DFT results

When the etch step (*Si)2GeCl2 + Cl2(g) → (*Si)GeCl3 + *SiCl (Cl2 breaking the Ge-Si back bond; once the site has reacted with 1 Cl2) on Si0.5Ge0.5(100)-(2×1), with one Cl on each dimer atom (at a site where one Ge atom starts bonded to Cl at 2.14, Cl at 2.24, Si at 2.37, Si at 2.46 Å, 1.22 nm² cell) is calculated with RPBE//r2SCAN+rVV10 (remark: not checked against measurements; includes the strain of a crowded layer; one random arrangement of the alloy), the binding energy of the reactant on the surface before reaction (negative if bound) is 0.17 eV and the reaction energy with the separated reactants as the zero of energy is -1.31 eV.